Simulation summary

the study of adsorption in HSE06+D4 (starting from r²SCAN's structures) run on tetragonal Sb2Ti5Zn(110) surface [I4/mcm] finished: CO adsorption energy (HSE06+D4) = -4.027 eV
r2SCAN run on stannite-type copper zinc germanium selenide (remark: 38% if the elements aren't told apart) finished: proportion of the equilibrium particle surface occupied by the dominant facet type = 33 %
HSE06 run on monoclinic AlCaLaO4 [C2/m] finished: calculated energy gap = 4.94 eV
PET-MAD, on structures that it relaxed and DFT didn't run on tetragonal Cu6Si2Y(112) surface [P4/mmm] (remark: on (112), O next to Y, H to Si and Y) finished: energy barrier for H2O(ads) dissociation from a machine learning force field (MLFF), with structures optimised by the same model = 0.52 eV, ETS for H2O dissociation (relaxed and evaluated with an ML potential) = -0.47 eV
r2SCAN run on tetragonal ordered Mg0.5Cd0.5SiAs2(100) surface [I-4] finished: specific surface energy = 0.92 J/m^2
r2SCAN run on triclinic lithium ditungstate [P-1] finished: D_calc = 6.02 g/cc, energy relative to competing phases = -4 meV atom⁻¹, E_coh per atom = 5.91 eV/atom
r2SCAN run on B2 MnNi(210) surface [Pm-3m] finished: specific surface energy = 2.19 J/m^2
r2SCAN run on rhombohedral Al2B2BaO7 [R32] finished: D_calc = 3.02 g/cc, energy relative to competing phases = 18 meV atom⁻¹, E_coh per atom = 6.52 eV/atom